First-principles data

formula, system, method, remark, core-level Zn 2p binding-energy shift (relative to its element's mean in the defect-free film) [eV]
non-crystalline InGaZnO4 formed by cooling at 270 kelvin per picosecond, "Zn atom (neighbours O at 1.97, 1.99 and 2.07 Å; H at 1.63 Å; nearest metal Zn at 2.91 Å; 1.63 Å from the defect) at an O vacancy holding two H (charge +2; as one H on metal and a hydroxyl; the missing O was bonded to 2 In and 2 Zn; nearest metals Zn at 1.7 Å, Zn at 1.9 Å, In at 2.9 Å, In at 3.4 Å and Ga at 3.5 Å)", r2SCAN ΔSCF, "not checked against measurements; a learned potential made the glass; includes a lasting rearrangement of the glass; without the cell's charged background, about 0.2 eV higher per unit of positive charge", 0.32